Calculated properties

- β-ZrF4(100) slab with one ZrF4 unit added, reaction Zr(acac)* + 3 F* → ZrF3(acac)(g) at the added Zr atom (originally bonded to 6 F), 1.54 nm² cell: r²SCAN+rVV10 (remark: not checked against measurements) desorption energy of the etch product 2.66 eV
- CdF2 (111), reaction Cd* + 2 F* → Cd vacancy + CdF2(g) at a top Cd atom (originally bonded to 7 F), 1.50 nm² cell: ωB97M-V//r²SCAN+rVV10 (remark: not checked against measurements) desorption energy of the etch product 4.73 eV
- fluorinated wurtzite ZnO(10-10) with 11.9 F/nm², reaction Zn(CH3COO)* + F* → Zn vacancy + ZnF(CH3COO)(g) at a top Zn atom (originally bonded to 4 F and 1 O), 1.34 nm² cell: r²SCAN+rVV10 (remark: not checked against measurements; the surface is metastable, as it has a lower form) desorption energy of the etch product 2.99 eV
- β-ZrF4(100) slab with one ZrF4 unit added, reaction ZrCl2* + 2 F* → ZrF2Cl2(g) at the added Zr atom (originally bonded to 6 F), 1.54 nm² cell: HSE06-D3(BJ)//r²SCAN+rVV10 (remark: not checked against measurements) desorption energy of the etch product 1.53 eV
- amorphous HfF4, reaction Hf(CH3)* + 3 F* → Hf vacancy + HfF3(CH3)(g) at a top Hf atom (originally bonded to 6 F), 1.39 nm² cell: r²SCAN+rVV10 (remark: not checked against measurements; one site of one small amorphous model) desorption energy of the etch product 2.91 eV
- fluorinated anatase TiO2(101) surface bearing 10.3 F per nm², reaction Ti(acac)* + 3 F* → Ti vacancy + TiF3(acac)(g) at a top Ti atom (originally bonded to 4 O and 2 F), 1.16 nm² cell: RPBE//r²SCAN+rVV10 (remark: not checked against measurements) desorption energy of the etch product 0.66 eV
- m-ZrO2(-111) fluorinated to 18.0 F per nm², reaction ZrCl4* → Zr vacancy + ZrCl4(g) at a top Zr atom (originally bonded to already come out onto the surface, 6.4 Å from its site, and has 6 F), in a rebuilt form of the surface, 1.33 nm² cell: r²SCAN+rVV10 (remark: not checked against measurements; a state may be metastable; the surface has many rebuilt forms, and lower ones may exist; the surface is metastable, as it has a lower form) desorption energy of the etch product 2.09 eV
- ScF3(100), fivefold site, reaction Sc(C2H5)* + 2 F* → Sc vacancy + ScF2(C2H5)(g) at a top Sc atom (originally bonded to 5 F), 1.62 nm² cell: rev-vdW-DF2//r²SCAN+rVV10 (remark: not checked against measurements; the vacancy's form may be peculiar to r2SCAN+rVV10) desorption energy of the etch product 4.62 eV
- α-AlF3(01-12) plus one AlF3 unit, reaction AlCl2* + F* → AlFCl2(g) at the added Al atom (originally bonded to 5 F), 1.92 nm² cell: rev-vdW-DF2//r²SCAN+rVV10 (remark: not checked against measurements; a state may be metastable) desorption energy of the etch product 2.61 eV
- m-ZrO2(-111) fluorinated to 18.0 F per nm², reaction Zr(HCOO)* + 3 F* → Zr vacancy + ZrF3(HCOO)(g) at a top Zr atom (originally bonded to already come out onto the surface, 6.4 Å from its site, and has 6 F), in a rebuilt form of the surface, 1.33 nm² cell: r²SCAN+rVV10 (remark: not checked against measurements; includes a rearrangement of the surface; the surface has many rebuilt forms, and lower ones may exist; the surface is metastable, as it has a lower form) desorption energy of the etch product 3.20 eV
- InF3(01-12), reaction InCl3* → In vacancy + InCl3(g) at a top In atom (originally bonded to 6 F), 1.17 nm² cell: HSE06-D3(BJ)//r²SCAN+rVV10 (remark: not checked against measurements; a state may be metastable) desorption energy of the etch product 3.33 eV
- Co(0001) with an adatom, reaction CoCl2(TMEDA)* → CoCl2(TMEDA)(g) (TMEDA = tetramethylethylenediamine) at the added Co atom (originally bonded to 3 Co), 1.31 nm² cell: RPBE//r²SCAN+rVV10 (remark: not checked against measurements; a ligand lies nearer to the terrace than to the adatom; a state may be metastable) desorption energy of the etch product 0.75 eV
- NiCl2 (10-14), reaction Ni(CF3COO)* + Cl* → Ni vacancy + NiCl(CF3COO)(g) at a top Ni atom (originally bonded to 5 Cl), 1.44 nm² cell: HSE06-D3(BJ)//r²SCAN+rVV10 (remark: not checked against measurements) desorption energy of the etch product 3.11 eV
- m-HfO2(-111) chlorinated to 9.2 Cl per nm², reaction Hf(NMe2)2* + 2 Cl* → Hf vacancy + HfCl2(NMe2)2(g) at a top Hf atom (originally bonded to 4 O and 3 Cl), 1.31 nm² cell: HSE06-D3(BJ)//r²SCAN+rVV10 (remark: not checked against measurements; includes the strain of a crowded layer; may include a rearrangement of the surface) desorption energy of the etch product 2.03 eV
- fluorinated α-Al2O3(0001) with 15.3 F/nm², reaction AlI3* → Al vacancy + AlI3(g) at a top Al atom (originally bonded to 3 O and 3 F), 1.37 nm² cell: ωB97M-V//r²SCAN+rVV10 (remark: not checked against measurements) desorption energy of the etch product 1.04 eV
- fluorinated β-Ga2O3(010), with 11.6 F per nm², reaction Ga(py)2* + 3 F* → Ga vacancy + GaF3(py)2(g) (py = pyridine) at a top Ga atom (originally bonded to 3 F and 2 O), 1.37 nm² cell: HSE06-D3(BJ)//r²SCAN+rVV10 (remark: not checked against measurements; a state may be metastable; crowded by its periodic images; the surface is metastable, as it has a lower form) desorption energy of the etch product 4.02 eV
- bare (0001) surface of hexagonal La2O3, reaction La(OCH3)3* + 3 H* (on O) → La vacancy holding 3 H + La(OCH3)3(g) at a top La atom (originally bonded to 6 O), 1.20 nm² cell: ωB97M-V//r²SCAN+rVV10 (remark: not checked against measurements) desorption energy of the etch product 4.90 eV
- CuI (110), reaction Cu(CO)2* + I* → Cu vacancy + CuI(CO)2(g) at a top Cu atom (originally bonded to 3 I), 1.52 nm² cell: HSE06-D3(BJ)//r²SCAN+rVV10 (remark: not checked against measurements; a state may be metastable; includes a rearrangement of the surface; the vacancy's form may be peculiar to r2SCAN+rVV10) desorption energy of the etch product 2.71 eV
- LaF3 (0001), reaction LaCl* + 2 F* → La vacancy + LaF2Cl(g) at a top La atom (originally bonded to 9 F), 1.33 nm² cell: rev-vdW-DF2//r²SCAN+rVV10 (remark: not checked against measurements) desorption energy of the etch product 5.49 eV
- YF3 (010), reaction Y(Me2amd)* + 2 F* → Y vacancy + YF2(Me2amd)(g) (Me2amd = N,N'-dimethylacetamidinate) at a top Y atom (originally bonded to 8 F), 1.66 nm² cell: HSE06-D3(BJ)//r²SCAN+rVV10 (remark: not checked against measurements) desorption energy of the etch product 5.34 eV
- CoCl2 (10-14), reaction CoI2* → Co vacancy + CoI2(g) at a top Co atom (originally bonded to 5 Cl), 1.49 nm² cell: r²SCAN+rVV10 (remark: not checked against measurements) desorption energy of the etch product 2.73 eV
- GaF3(01-12) with one added GaF3 unit, reaction Ga(hfac)* + 2 F* → GaF2(hfac)(g) at the added Ga atom (originally bonded to 6 F), 2.01 nm² cell: r²SCAN+rVV10 (remark: not checked against measurements) desorption energy of the etch product 2.69 eV
- ZnF2 (110), reaction Zn(OCH3)2* → Zn vacancy + Zn(OCH3)2(g) at a top Zn atom (originally bonded to 5 F), 1.65 nm² cell: ωB97M-V//r²SCAN+rVV10 (remark: not checked against measurements) desorption energy of the etch product 4.55 eV
- CuCl2 (001), reaction Cu(THF)2* + 2 Cl* → Cu vacancy + CuCl2(THF)2(g) at a top Cu atom (originally bonded to 4 Cl), 1.67 nm² cell: HSE06-D3(BJ)//r²SCAN+rVV10 (remark: not checked against measurements; a lower magnetic state may exist; a state may be metastable; its electronic state is in doubt) desorption energy of the etch product 2.45 eV
- pristine bixbyite In2O3(111) surface, reaction In(acac)3* + 3 H* (on O) → In vacancy holding 3 H + In(acac)3(g) at a top In atom (originally bonded to 5 O), 1.78 nm² cell: HSE06-D3(BJ)//r²SCAN+rVV10 (remark: not checked against measurements; a state may be metastable; crowded by its periodic images) desorption energy of the etch product 3.35 eV
- CaF2 (111), reaction CaCl2* → Ca vacancy + CaCl2(g) at a top Ca atom (originally bonded to 7 F), 1.52 nm² cell: r²SCAN+rVV10 (remark: not checked against measurements) desorption energy of the etch product 6.39 eV
- amorphous AlOF, reaction Al(acac)3* → Al vacancy + Al(acac)3(g) at a top Al atom (originally bonded to 4 F and 2 O), in a rebuilt form of the surface, 1.39 nm² cell: ωB97M-V//r²SCAN+rVV10 (remark: not checked against measurements; a state may be metastable; crowded by its periodic images; one site of one small amorphous model) desorption energy of the etch product 3.32 eV
- LiF (100), reaction Li(CO)* + F* → Li vacancy + LiF(CO)(g) at a top Li atom (originally bonded to 5 F), 1.18 nm² cell: HSE06-D3(BJ)//r²SCAN+rVV10 (remark: not checked against measurements) desorption energy of the etch product 4.07 eV